{"compound": "SrMgCl4", "space_group": "I41/a", "method": "r2SCAN + spin-orbit coupling", "valence spin splitting [meV]": 0.00, "valence spin splitting coefficient α [eV Å]": 0.00, "conduction spin splitting [meV]": 0.00, "conduction spin splitting coefficient α [eV Å]": 0.00}
{"compound": "Mn2CoRu", "space_group": "Imm2", "method": "r2SCAN", "nearest neighbours (Co–Ru) [Å]": 2.51, "nearest neighbours (Mn–Co) [Å]": 2.52}
{"compound": "Zr4C3", "space_group": "C2/m, #12", "method": "r2SCAN", "states at the Fermi level per eV per atom of its element (Zr 4d)": 0.42, "states at the Fermi level per eV per atom of its element (C 2p)": 0.12}
{"compound": "TlBiP2S7", "space_group": "P2_1/c, #14", "method": "r2SCAN", "nearest neighbours (P–S) [Å]": 2.01, "nearest neighbours (Bi–S) [Å]": 2.79, "nearest neighbours (Tl–S) [Å]": 3.27}
{"compound": "K2Y2PuS6", "space_group": "C2/m, #12", "method": "HSE06", "calculated band gap [eV]": 2.0}
{"compound": "La4Ni2GaGe4", "space_group": "C2/m, #12", "method": "r2SCAN", "bulk modulus [GPa]": 76}
{"compound": "La2Cu3Al5", "space_group": "Ibam, #72", "method": "r2SCAN", "states at the Fermi level [per eV per atom]": 0.44}
{"compound": "Rh3InSnSe2", "space_group": "R-3m", "method": "HSE06", "calculated band gap [eV]": 0.0}
{"compound": "C16H17N3O2", "space_group": "P-1, #2", "method": "r2SCAN+rVV10", "mean electron effective mass [m_e]": 2.80}
{"compound": "CuInGa", "space_group": "Pmmm, #47", "method": "r2SCAN", "colour CIELAB (L*)": 89, "colour CIELAB (a*)": -1, "colour CIELAB (b*)": 0.00, "colour CIELAB (C*)": 1}
{"compound": "Y2Al3Ge2", "space_group": "C2/m, #12", "method": "r2SCAN", "bulk modulus [GPa]": 85}
{"compound": "SrZnPH", "space_group": "P4/nmm, #129", "method": "r2SCAN", "field gradient Vzz (Sr) [×10²¹ V/m²]": 2.04, "field gradient's asymmetry (Sr)": 0.00, "quadrupole coupling size (Sr) [MHz]": 15.1, "highest NQR line (Sr) [MHz]": 2.51, "field gradient Vzz (Zn) [×10²¹ V/m²]": -0.60, "field gradient's asymmetry (Zn)": 0.00}